Calculated properties

Calculations on rhombohedral GaCuF<sub>4</sub> (#166) with GGA-PBE yield an energy of formation of -1.91 eV/atom.

Calculations on rhombohedral ordered AlP<sub>0.5</sub>As<sub>0.5</sub> (#160) with GFN1-xTB (tight binding) (remark: without LO-TO splitting) yield a top optical phonon of 420 cm-1.